At the r²SCAN+U level, BaEu2CoO5 (space group No. 71) shows an interband contribution to ε2 at 0.5 eV of 9.0, an interband contribution to ε2 at 0.75 eV of 2.5, an interband contribution to ε2 at 1 eV of 2.7, an interband contribution to ε2 at 1.25 eV of 1.7, an interband contribution to ε2 at 1.5 eV of 0.98 and an interband contribution to ε2 at 2 eV of 0.73.
At the HSE06 + spin-orbit coupling level, CuCoZrS4 (space group No. 74) shows an a-axis electrical conductivity per relaxation time σ/τ of the undoped material at 600 K of 0.0019 ×10¹⁸ per Ω m s, an a-axis electrical conductivity per relaxation time σ/τ of the undoped material at 900 K of 0.063 ×10¹⁸ per Ω m s, an intrinsic b-axis conductivity per unit relaxation time (σb/τ) at T = 600 K of 0.0015 ×10¹⁸ per Ω m s, an intrinsic b-axis conductivity per unit relaxation time (σb/τ) at T = 900 K of 0.048 ×10¹⁸ per Ω m s, an undoped electrical conductivity over relaxation time along the c axis at 600 K of 0.00061 ×10¹⁸ per Ω m s and an undoped electrical conductivity over relaxation time along the c axis at 900 K of 0.024 ×10¹⁸ per Ω m s.
According to r²SCAN + spin-orbit coupling, La6FeGa2 (space group No. 189) has a magnetic anisotropy energy density of -0.064 MJ/m³ and a magnetic anisotropy energy (MAE) of -0.11 meV per magnetic atom.
At the r2SCAN meta-GGA level, Sr2HfIrO6 (space group Fm-3m) shows an Ir spin moment magnitude (with SOC) of 0.24 μB and a total spin moment M_spin with spin–orbit coupling (SOC) of 0.53 μB per formula unit.